r²SCAN predicts that AlMg6Sn (space group P4/mmm, No. 123) has a shear modulus of elasticity of 27.9 GPa, a Young's modulus of 70.0 GPa, a Poisson's ratio of 0.26, a crystallographic density Dx of 2.82 g/cm^3, a B of 47.7 GPa and a universal elastic anisotropy (AU) of 0.02.

r²SCAN gives Ge2InPt2RhY3 (space group Amm2, No. 38) a shear modulus of elasticity of 46.7 GPa, a Young's modulus of 124 GPa, a Poisson's ratio of 0.33, a crystallographic density Dx of 9.44 g/cm^3, a B of 119 GPa and a universal elastic anisotropy (AU) of 0.76.

r²SCAN predicts that Al3GdPd2 (space group P6/mmm, No. 191) has a shear modulus of elasticity of 68.2 GPa, a Young's modulus of 172 GPa, a Poisson's ratio of 0.26, a crystallographic density Dx of 7.08 g/cm^3, a B of 121 GPa and a universal elastic anisotropy (AU) of 0.04.

r²SCAN gives NdZn11 (space group I41/amd, No. 141) a shear modulus of elasticity of 57.8 GPa, a Young's modulus of 144 GPa, a Poisson's ratio of 0.25, a crystallographic density Dx of 7.72 g/cm^3, a B of 94.9 GPa and a universal elastic anisotropy (AU) of 0.04.

r²SCAN predicts that SrSnO3 (space group R-3) has a shear modulus of elasticity of 49.8 GPa, a Young's modulus of 132 GPa, a Poisson's ratio of 0.32, a crystallographic density Dx of 5.74 g/cm^3, a B of 120 GPa and a universal elastic anisotropy (AU) of 0.74. When SrSnO3 (perovskite, Pnma) is measured, the density is 6.434 g/cm³ (from unit-cell volume).

r²SCAN predicts that Cr4Si5Ti2 (space group Ibam, No. 72) has a shear modulus of elasticity of 133 GPa, a Young's modulus of 313 GPa, a Poisson's ratio of 0.17, a crystallographic density Dx of 5.28 g/cm^3, a B of 160 GPa and a universal elastic anisotropy (AU) of 0.09.

r2SCAN+rVV10 gives As3Ba2La4O2 (space group I4/mmm, No. 139) a shear modulus of elasticity of 30.8 GPa, a Young's modulus of 79.3 GPa, a Poisson's ratio of 0.29, a crystallographic density Dx of 6.04 g/cm^3, a B of 61.7 GPa and a universal elastic anisotropy (AU) of 0.42.

r²SCAN gives MgN6Zr5 (space group C2/m, No. 12) a shear modulus of elasticity of 164 GPa, a Young's modulus of 403 GPa, a Poisson's ratio of 0.23, a crystallographic density Dx of 6.62 g/cm^3, a B of 245 GPa and a universal elastic anisotropy (AU) of 0.08.